Simulation summary

Ag1 Al3 Ti2 [R-3m, no. 166], neutral point defect V<sub>Ag</sub>, supercell of 24 atoms by DFT (PBEsol) => avg. 1NN radial relaxation around the defect (+ outward, − inward) -0.203 Å, maximum host-atom displacement Δr<sub>max</sub> 0.248 Å
Mo1 N8 W7 [P2, no. 3], neutral point defect V<sub>W</sub> (site 4 of 4), supercell of 32 atoms by DFT (r2SCAN) => avg. 1NN radial relaxation around the defect (+ outward, − inward) 0.064 Å, maximum host-atom displacement Δr<sub>max</sub> 0.120 Å
antifluorite Rb<sub>2</sub>O, neutral point defect V<sub>O</sub>, supercell of 24 atoms by DFT (r2SCAN) => avg. 1NN radial relaxation around the defect (+ outward, − inward) 0.180 Å, maximum host-atom displacement Δr<sub>max</sub> 0.180 Å
As1 B3 N2 [P3m1, no. 156], neutral point defect V<sub>N</sub> (site 3 of 4), supercell of 48 atoms by DFT (r2SCAN) => avg. 1NN radial relaxation around the defect (+ outward, − inward) 0.348 Å, maximum host-atom displacement Δr<sub>max</sub> 0.529 Å
Ge8 Mo1 Ta1 W2 [Pm, no. 6], neutral point defect V<sub>Ge</sub> (site 2 of 8), supercell of 24 atoms by DFT (PBEsol) => avg. 1NN radial relaxation around the defect (+ outward, − inward) -0.050 Å, maximum host-atom displacement Δr<sub>max</sub> 0.260 Å
UOTe [P4/nmm], neutral Te vacancy, 24-atom cell by DFT (PBEsol) => avg. 1NN radial relaxation around the defect (+ outward, − inward) -0.041 Å, maximum host-atom displacement Δr<sub>max</sub> 0.101 Å
As4 Ga6 In1 P3 [P1, no. 1], neutral point defect V<sub>Ga</sub> (site 6 of 6), supercell of 28 atoms by DFT (r2SCAN) => avg. 1NN radial relaxation around the defect (+ outward, − inward) -0.145 Å, maximum host-atom displacement Δr<sub>max</sub> 0.286 Å
Nb5 P6 Ta1 [C2, no. 5], neutral point defect V<sub>P</sub> (site 2 of 4), supercell of 36 atoms by DFT (r2SCAN) => avg. 1NN radial relaxation around the defect (+ outward, − inward) 0.018 Å, maximum host-atom displacement Δr<sub>max</sub> 0.054 Å
Be12 Nb1 [I4/mmm, no. 139], neutral point defect Be<sub>Nb</sub>, supercell of 52 atoms by DFT (r2SCAN) => avg. 1NN radial relaxation around the defect (+ outward, − inward) -0.005 Å, maximum host-atom displacement Δr<sub>max</sub> 0.048 Å
Br1 Tl1 [Cmcm, no. 63], neutral point defect V<sub>Br</sub>, supercell of 24 atoms by r2SCAN+rVV10 => avg. 1NN radial relaxation around the defect (+ outward, − inward) -0.257 Å, maximum host-atom displacement Δr<sub>max</sub> 0.674 Å
HfIr2Zn [Fm-3m], neutral Zn vacancy, 32-atom cell by DFT (r2SCAN) => avg. 1NN radial relaxation around the defect (+ outward, − inward) -0.011 Å, maximum host-atom displacement Δr<sub>max</sub> 0.024 Å
Mo4 Ta3 W1 [P4/mmm, no. 123], neutral point defect V<sub>Ta</sub> (site 1 of 2), supercell of 32 atoms by DFT (r2SCAN) => avg. 1NN radial relaxation around the defect (+ outward, − inward) -0.034 Å, maximum host-atom displacement Δr<sub>max</sub> 0.036 Å
Pd11In5 [P2/m], neutral Pd vacancy (site 2 of 7), 32-atom cell by DFT (r2SCAN) => avg. 1NN radial relaxation around the defect (+ outward, − inward) -0.028 Å, maximum host-atom displacement Δr<sub>max</sub> 0.073 Å
As2 Au1 Ge1 [I-42d, no. 122], neutral point defect V<sub>Ge</sub>, supercell of 32 atoms by DFT (r2SCAN) => avg. 1NN radial relaxation around the defect (+ outward, − inward) -0.226 Å, maximum host-atom displacement Δr<sub>max</sub> 0.235 Å
Al3 Pt1 Ti2 [P6<sub>3</sub>/mmc, no. 194], neutral point defect Al<sub>Pt</sub>, supercell of 36 atoms by DFT (PBEsol) => avg. 1NN radial relaxation around the defect (+ outward, − inward) 0.070 Å, maximum host-atom displacement Δr<sub>max</sub> 0.075 Å
Cd5 Hg2 S8 Zn1 [Cm, no. 8], neutral point defect V<sub>Cd</sub> (site 3 of 5), supercell of 48 atoms by DFT (r2SCAN) => avg. 1NN radial relaxation around the defect (+ outward, − inward) -0.166 Å, maximum host-atom displacement Δr<sub>max</sub> 0.182 Å